Calculated properties

Q: What does r2SCAN with spin–orbit coupling give for tetragonal HfZr2Ni4Sb4 (I-42m, tetragonal)?
A: The spin-splitting energy ΔE (VB) is 5 meV, the linear-in-k valence-band spin-splitting parameter is 0.16 eV Å, the SOC-induced conduction-band spin splitting is 4 meV and the linear spin-splitting coefficient of the conduction band is 0.09 eV Å.

Task: estimate the r2SCAN result for hexagonal Pd2SbTe (P-6m2, hexagonal).
Answer: magnitude of CQ(Sb) 135 MHz, frequency of the uppermost Sb NQR line 40.5 MHz, Vzz at the Te nucleus 2.80 ×10²¹ V/m² and quadrupole asymmetry parameter for tellurium 0.00